Ta<sub>4</sub>W<sub>2</sub>Mo<sub>3</sub> in #164, (10-10) facet, 11.7 Å thick film; EAM (force field); surface energy per unit area: 2.60 J/m^2
Ni<sub>3</sub>Ag<sub>3</sub>Sn<sub>2</sub> in #166, (11-20) facet, 4.3 Å thick film; MACE-MPA-0 (machine-learned potential); surface energy per unit area: 0.82 J/m^2
W<sub>2</sub>NiP<sub>3</sub> in #12, (100) facet, 12.1 Å thick film; r2SCAN; surface energy per unit area: 1.97 J/m^2
Rh2CuAl3 in P4/mmm, (110) surface, 8.3 Å film; vdW-DF-cx (remark: doubtful: it includes the strain energy of another functional's geometry); surface energy per unit area: 2.06 J/m^2
Ta<sub>4</sub>Mn in #87, (110) facet, 15.3 Å thick film; r2SCAN; surface energy per unit area: 2.86 J/m^2
TlCdAsBr<sub>6</sub> in #149, (11-20) facet, 10.4 Å thick film; PBEsol; surface energy per unit area: 0.15 J/m^2
Mg2SeTe in R-3m, (11-20) surface, 12.1 Å film; LDA (remark: doubtful: it includes the strain energy of another functional's geometry); surface energy per unit area: 0.69 J/m^2
Ca<sub>2</sub>LaGa<sub>6</sub> in #191, (10-10) facet, 19.1 Å thick film; PET-MAD-S 1.6 (machine-learned potential); surface energy per unit area: 1.24 J/m^2
AgCu<sub>2</sub> in #164, (11-20) facet, 5.4 Å thick film; EAM (force field); surface energy per unit area: 1.20 J/m^2
Nb<sub>2</sub>FeGa<sub>3</sub> in #194, (10-10) facet, 8.7 Å thick film; PET-OMat-S (machine-learned potential); surface energy per unit area: 1.46 J/m^2
YPdGa<sub>2</sub> in #63, (010) facet, 10.0 Å thick film; vdW-DF2 (remark: doubtful: it includes the strain energy of another functional's geometry); surface energy per unit area: 0.92 J/m^2
LaFe in #166, (11-20) facet, 3.9 Å thick film; HSEsol (remark: doubtful: it includes the strain energy of another functional's geometry); surface energy per unit area: 1.01 J/m^2
ZnInGa in C2/m, (001) surface, 11.9 Å film; HSE03+SOC (remark: doubtful: it includes the strain energy of another functional's geometry); surface energy per unit area: 0.73 J/m^2
IrB in #62, (010) facet, 3.8 Å thick film; HSE06 (remark: doubtful: it includes the strain energy of another functional's geometry); surface energy per unit area: 2.41 J/m^2
Cr<sub>2</sub>Co in #139, (101) facet, 9.4 Å thick film; LDA (remark: doubtful: it includes the strain energy of another functional's geometry); surface energy per unit area: 3.67 J/m^2
TaPt in #129, (110) facet, 9.4 Å thick film; EAM (force field); surface energy per unit area: 1.98 J/m^2
TiRu<sub>5</sub>Al<sub>4</sub> in #123, (110) facet, 4.2 Å thick film; HISS (remark: doubtful: it includes the strain energy of another functional's geometry); surface energy per unit area: 2.79 J/m^2
Ti<sub>3</sub>InN in #12, (100) facet, 13.3 Å thick film; WC (remark: doubtful: it includes the strain energy of another functional's geometry); surface energy per unit area: 1.81 J/m^2
PtCu<sub>3</sub> in #194, (0001) facet, 8.4 Å thick film; MACE-MPA-0 (machine-learned potential); surface energy per unit area: 1.27 J/m^2
InAlPAs in #31, (100) facet, 10.2 Å thick film; r2SCAN+rVV10 (remark: doubtful: it includes the strain energy of another functional's geometry); surface energy per unit area: 0.90 J/m^2
Y4CoPd in C2/c, (001) surface, 10.2 Å film; PBEsol; surface energy per unit area: 1.15 J/m^2
tetragonal U<sub>3</sub>Si, (101) facet, 9.7 Å thick film; r2SCAN; surface energy per unit area: 1.81 J/m^2
Pt<sub>2</sub>NiAg in #166, (11-20) facet, 6.8 Å thick film; HSE06 (remark: doubtful: it includes the strain energy of another functional's geometry); surface energy per unit area: 1.68 J/m^2
LaIrSb in #189, (10-10) facet, 19.4 Å thick film; optB88-vdW (remark: doubtful: it includes the strain energy of another functional's geometry); surface energy per unit area: 1.10 J/m^2